Computed values

With SevenNet-l3i5 (machine-learned potential), we obtain for an As-for-Si substitution in rhombohedral Ge$_3$Si (R$\bar{3}$) (sublattice concentration 1/16) a substitution energy of -0.15 eV.
With r²SCAN+rVV10, we obtain for a neutral Si-on-Nb antisite defect in tetragonal NbSi$_4$C$_5$ (I$\bar{4}$m2) (50 atoms per supercell, pure elements as reference) (remark: doubtful: the cells may differ in a second way, such as a distortion that only some of them made, so their differences needn't come from the stated change) a formation energy of -1.74 eV.